First-principles data

A neutral Sn vacancy (site 2 of 3) in Ba2Au3Sn4Ge (P-4m2) (30-atom cell) was studied in LDA, where its density of states within about 0.4 eV of the Fermi energy equals 0.405 states/eV per atom. Within PBEsol, the (010) surface plane of Cu<sub>3</sub>Nb<sub>2</sub>O<sub>8</sub> (P-1) (thickness t = 4.8 Å) (remark: not the ground state) is found to have a CBM depth below vacuum of 7.43 eV.